| Crystal | Space group | System | Theory | IP [eV] |
|---|---|---|---|---|
| Ga6P5Sb | Cm | (010) surface, 17.6 Å film | mBEEF | 5.1 |